Simulation summary

r²SCAN+rVV10 run on otherwise hydrogen-terminated Si(001) 2x1 surface with rebonded SB-type steps, reaction SiH2Cl2(g) → SiH2Cl* + Cl* (dissociative adsorption) at two neighbouring rebonded atoms at a step's foot (bare Si and bare Si), lateral cell area of 4.73 nm² finished: formed Si-Si bond length in the final state (FS) = 2.33 Å, new Cl-Si bond length in the product = 2.09 Å
r²SCAN+rVV10 run on 3C-SiC(001)-2×1 with the rest of the surface covered by H, reaction SiH2Cl* + H* → SiH2* + HCl(g) (elimination from an adsorbed fragment; the group's Cl leaves with the other site's H, and its Si atom bonds to that site) at the two atoms of one dimer (Si-SiH2Cl and Si-H), lateral cell area of 1.52 nm² (remark: other bonds change too) finished: formed Si-Si bond length in the final state (FS) = 2.29 Å